Simulation summary

formula & case & theory & TS Hf···N distance, shorter reacting contact [Å] & longer forming-or-breaking Hf-N distance at the TS [Å] & N–W distance between the reacting atoms in the transition state [Å] \\
\hline
clean W(110) surface & reaction [C5H8N]* + Hf(NMe2)4 → NMe2* + [C5H8N]Hf(NMe2)3* (Hf(NMe2)4 = tetrakis(dimethylamido)hafnium) at a full inhibitor layer of pentanenitrile (bound by BuCN → C5H8N* + ½ H2; 2.7 per nm²), surface cell area 1.48 nm² & r2SCAN+rVV10 & 2.37 & 2.73 & 2.38 \\